compound & system & theory & remark & result \\
\hline
clean β-Si3N4(0001) slab & Ti atom (in C6H18N3Ti; bonded to 3 N, and to 3 N of the surface) of reacted Ti(NMe2)4 (split into C6H18N3Ti (on N and Si) and C2H6N (on Si)), surface coverage 0.67 nm⁻² & r2SCAN+rVV10 & the surface is metastable, as it has a lower form; other products may be lower & smallest bonded Ti–N distance 1.96 Å; largest bonded Ti–N distance 2.41 Å; distance from Ti to the nearest surface N atom 2.13 Å; maximum Ti–N bond distance to the substrate 2.34 Å; height h above the top non-H atom of the adsorbate-free slab 0.9 Å \\
4H-SiC(0001) surface with one OH bonded to each topmost Si atom & Ti atom (in C6H18N3Ti; bonded to 3 N, and to O of the surface) of the adsorbed product of the step O-H* + Ti(NMe2)4 → O-Ti(NMe2)3* + HNMe2, surface coverage 1.02 nm⁻² & r2SCAN+rVV10 & an idealized termination; the product may have lower forms & smallest bonded Ti–N distance 1.90 Å; largest bonded Ti–N distance 1.94 Å; adsorbate–surface Ti–O bond length 1.87 Å; height h above the top non-H atom of the adsorbate-free slab 1.9 Å \\
bare TiN(100) surface & surface Ti atom (bonded to 5 N, and to Al of the adsorbate; 0.1 Å below the adsorbate-free surface's top heavy atom) beside the adsorbed product of the step AlMe2Cl → AlMeCl* + Me*, surface coverage 0.86 nm⁻² & r2SCAN+rVV10 & the program warned about the relaxation's electronic state; the product may have lower forms & smallest bonded Ti–N distance 2.02 Å; largest bonded Ti–N distance 2.26 Å; bond length between surface Ti and adsorbate Al 2.61 Å \\